As3Ca2Mg5N2 (space group I4/mmm, No. 139), Sn_As defect (12-fold site), 1-in-12 replacement
functional: r²SCAN
length of lattice vector a: 4.234 Å
c: 23.68 Å
average bond length at the dopant site (12 nearest neighbors): 3.154 Å
relative variation of the volume per atom: 1.050 %

GePd3Pt3Si2 (space group P3, No. 143)
functional: r²SCAN
length of lattice vector a: 6.486 Å
c: 3.625 Å

C15 Co2Ti (space group Fd-3m, No. 227), Cr_Ti defect, 1-in-8 replacement
functional: r²SCAN
length of lattice vector a: 6.677 Å
average bond length at the dopant site (16 nearest neighbors): 2.783 Å
relative variation of the volume per atom: 4.579 %

antimony(III) sulfide (space group P-1, No. 2), Ge_Sb defect (site 3 of 4), 1-in-16 replacement
functional: r²SCAN+D3(BJ)
length of lattice vector a: 6.164 Å
lattice constant b: 8.894 Å
c: 10.70 Å
average bond length at the dopant site (3 nearest neighbors): 2.286 Å
relative variation of the volume per atom: -1.049 %

ilmenite-type calcium tin oxide, Ir_Ca defect, 1-in-8 replacement
functional: r²SCAN
length of lattice vector a: 5.495 Å
c: 15.16 Å
average bond length at the dopant site (6 nearest neighbors): 2.197 Å
relative variation of the volume per atom: -1.214 %

intermetallic VPd3Au12 (space group P4/mmm, No. 123), Zn_Pd defect (site 2 of 2), 1-in-6 replacement
functional: r²SCAN
length of lattice vector a: 4.053 Å
c: 16.41 Å
average bond length at the dopant site (12 nearest neighbors): 2.870 Å
relative variation of the volume per atom: -0.052 %

cobalt platinum nickel silicide CoPt4Ni3Si8 (space group Pm, No. 6), Au_Pt defect (site 1 of 4), 1-in-8 replacement
functional: r²SCAN
length of lattice vector a: 5.349 Å
lattice constant b: 3.472 Å
c: 11.65 Å
average bond length at the dopant site (10 nearest neighbors): 2.657 Å
relative variation of the volume per atom: 0.713 %

ordered Ga0.6Al0.4P0.6Sb0.4 (space group R3m, No. 160)
functional: r²SCAN
length of lattice vector a: 4.056 Å
c: 49.85 Å
mass per unit volume: 4.206 g/cc
mean NN distance: 2.422 Å
minimum nearest-neighbour distance: 2.352 Å